Simulation summary

Formula, System, Theory, Remark, Quadrupole coupling C_Q of ¹⁷O [MHz], Field-gradient asymmetry η
InGaZnO4 in the amorphous phase, "O atom (bonded to 2 In and 1 Ga; 2.87 Å from the defect) at an O vacancy holding one H (charge -1; as H on metal; the missing O was bonded to 1 In and 3 Ga; nearest metals Ga at 2.0 Å, Ga at 2.2 Å, Ga at 2.5 Å, In at 2.5 Å and In at 2.9 Å)", r²SCAN, "such values missed their lab check; a learned potential made the glass; metals trap two of the electrons, and in HSE06 such forms are almost never as stable as charge +1", 5.61, 0.61